Computed values

a Zn cluster with 5 atoms on θ-TaN(0001), the next N sites being fully occupied by NH (most stable configuration found, no reaction with the surface) was studied in r2SCAN+rVV10 (remark: this method missed its lab check; includes a change of depth between the clusters; a larger cell may hold a lower, longer shape; the program warned about an electronic state; the slab's magnetism may be an artefact; an idealized termination), where its splitting energy into 3-atom + 2-atom adsorbed clusters equals 1.55 eV.